Bi3NbO7 [C2221] by MN12-SX → calculated smallest direct gap 3.401 eV
C$_{2}$N$_{2}$Te$_{3}$ [Pnma], +3.6% (100) biaxial strain by HSE06+D3(BJ) → calculated smallest direct gap 2.394 eV
rock salt BrK by evGW0@r2SCAN → calculated smallest direct gap 7.743 eV [experiment: band gap = 7.4 eV (rock salt, mostly low-temperature values)]
BeMnS$_{2}$ [I$\bar{4}$2d] by hybrid DFT (HSE06) → calculated smallest direct gap 3.886 eV, hole mass (harmonic mean over directions) 0.742 m_e, largest spin moment on one atom 4.405 μB, median energy of the optical transitions 8.472 eV